{"formula": "bare, unpassivated (001) surface of the C54 polymorph of TiSi₂", "case": "surface Ti atom (bonded to 8 Si, and to Cl of the adsorbate; level with the adsorbate-free surface's top heavy atom; one of 2 alike) beside intact adsorbed SiHCl3, adsorbed at an areal density of 0.64/nm²", "xc": "r2SCAN+rVV10", "remark": "the thin slab distorts; the surface is metastable, as it has a lower form; at best metastable, as a reacted form is lower", "Ti-Si bond length (min) [Å]": 2.54, "largest bonded Ti–Si distance [Å]": 2.84, "d(Ti–Cl_ads) [Å]": 2.77}